First-principles data

crystal; system; theory; remark; result
amorphous Ga-Zn-O with Ga:Zn = 1:1; "Ga atom (bonded to 4 O; 3.97 Å from the defect) at an O vacancy holding two H (charge 0; as two H on metals; the missing O was bonded to 2 Ga and 1 Zn; nearest metals Ga at 1.7 Å, Ga at 2.9 Å, Ga at 3.1 Å, Zn at 3.6 Å and Ga at 3.7 Å)"; HSE06 on r²SCAN geometries; "such values missed their lab check; a learned potential made the glass; includes a lasting rearrangement of the glass"; ⁷¹Ga quadrupolar coupling constant C_Q -12.1 MHz
amorphous mixed oxide of indium, gallium and zinc in the atomic proportions 1:1:2; "Ga atom (bonded to 4 O; 2.70 Å from the defect) at interstitial H (charge +1; as a hydroxyl; nearest metals Ga at 2.4 Å, Zn at 2.5 Å, Ga at 2.7 Å, Zn at 2.8 Å and In at 2.9 Å)"; HSE06 on r²SCAN geometries; "such values missed their lab check; a learned potential made the glass"; ⁷¹Ga quadrupolar coupling constant C_Q 14.9 MHz
amorphous In-Ga-Zn oxide (In:Ga:Zn = 1:2:1); Ga atom (bonded to 4 O at 1.78 to 1.87 Å), defect-free, quenched sample 5; r2SCAN; "such values missed their lab check; a learned potential made the glass"; "⁷¹Ga quadrupolar coupling constant C_Q 19.0 MHz; asymmetry parameter η of the electric field gradient tensor 0.86"
amorphous In-Ga oxide (In:Ga = 1:2); "Ga atom (bonded to 4 O; 3.83 Å from the defect) at an O vacancy (charge 0; the missing O was bonded to 1 In and 2 Ga; nearest metals Ga at 1.7 Å, In at 1.8 Å, Ga at 2.4 Å, Ga at 3.4 Å and Ga at 3.4 Å)"; r2SCAN; "such values missed their lab check; a learned potential made the glass; it may ionize in a larger cell"; "⁷¹Ga quadrupolar coupling constant C_Q 15.8 MHz; asymmetry parameter η of the electric field gradient tensor 0.81"
amorphous Ga-Zn-O with Ga:Zn = 5:1; "Ga atom (with a share of the trapped electrons; neighbours O at 1.90, 1.91, 2.13 and 2.14 Å; nearest metal Ga at 2.38 Å; 4.44 Å from the defect) at interstitial H (charge -1; as a hydroxyl; nearest metals Ga at 2.3 Å, Ga at 2.4 Å, Ga at 2.6 Å, Ga at 2.7 Å and Zn at 3.1 Å)"; LAK on r²SCAN geometries; "such values missed their lab check; a learned potential made the glass; metals trap two of the electrons"; "⁷¹Ga quadrupolar coupling constant C_Q -32.3 MHz; asymmetry parameter η of the electric field gradient tensor 0.33"
amorphous In-Ga-Zn oxide (In:Ga:Zn = 4:1:1); "Ga atom (bonded to 4 O; to 5 O without the defect; 3.76 Å from the defect) at an O vacancy (charge +2; the missing O was bonded to 3 In; nearest metals In at 2.3 Å, In at 2.5 Å, In at 2.8 Å, In at 3.0 Å and In at 3.1 Å)"; HSE06 on r²SCAN geometries; "such values missed their lab check; a learned potential made the glass"; ⁷¹Ga quadrupolar coupling constant C_Q 15.5 MHz
amorphous In-Ga-O with In:Ga = 2:1; Ga atom (bonded to 5 O at 1.82 to 2.19 Å), defect-free, melt-quenched sample 3; HSE06 on r²SCAN geometries; "such values missed their lab check; a learned potential made the glass"; ⁷¹Ga quadrupolar coupling constant C_Q -27.7 MHz
amorphous mixed oxide of indium, gallium and zinc in the atomic proportions 2:1:1; Ga atom (bonded to 4 O at 1.81 to 1.95 Å) (the lower in coupling of 2 such), defect-free, melt-quenched sample 8; r2SCAN; "such values missed their lab check; a learned potential made the glass"; "⁷¹Ga quadrupolar coupling constant C_Q 15.4 MHz; asymmetry parameter η of the electric field gradient tensor 0.52"
glassy Ga2O3; "Ga atom (bonded to 6 O; to 5 O without the defect; 2.58 Å from the defect) at interstitial H (charge -1; as a hydroxyl; nearest metals Ga at 2.4 Å, Ga at 2.4 Å, Ga at 2.6 Å, Ga at 2.6 Å and Ga at 2.6 Å)"; r2SCAN; "such values missed their lab check; a learned potential made the glass; metals trap two of the electrons; includes a lasting rearrangement of the glass"; "⁷¹Ga quadrupolar coupling constant C_Q 10.8 MHz; asymmetry parameter η of the electric field gradient tensor 0.45"
amorphous mixed oxide of indium, gallium and zinc in the atomic proportions 2:3:1; "Ga atom (bonded to 4 O; 2.77 Å from the defect) at interstitial H (charge -1; as H on metal; nearest metals Ga at 1.7 Å, In at 1.9 Å, Ga at 2.8 Å, Ga at 3.0 Å and Ga at 3.0 Å)"; r2SCAN; "such values missed their lab check; a learned potential made the glass; usually not the lowest form at this charge"; "⁷¹Ga quadrupolar coupling constant C_Q -11.7 MHz; asymmetry parameter η of the electric field gradient tensor 0.69"
amorphous Ga-Zn-O with Ga:Zn = 1:2; "Ga atom (bonded to 5 O; to 4 O without the defect; 2.52 Å from the defect) at interstitial H (charge -1; as a hydroxyl; nearest metals Ga at 2.3 Å, Ga at 2.5 Å, Ga at 2.5 Å, Zn at 3.0 Å and Zn at 3.5 Å)"; HSE06 on r²SCAN geometries; "such values missed their lab check; a learned potential made the glass; metals trap two of the electrons, and in HSE06 such forms are almost never as stable as charge +1"; ⁷¹Ga quadrupolar coupling constant C_Q 21.2 MHz
amorphous Ga-Zn-O with Ga:Zn = 2:1; "Ga atom (bonded to 4 O; 3.59 Å from the defect) at interstitial H (charge -1; as a hydroxyl; nearest metals Ga at 2.4 Å, Zn at 2.7 Å, Ga at 2.7 Å, Ga at 3.0 Å and Zn at 3.1 Å)"; HSE06 on r²SCAN geometries; "such values missed their lab check; a learned potential made the glass; metals trap two of the electrons"; ⁷¹Ga quadrupolar coupling constant C_Q 12.0 MHz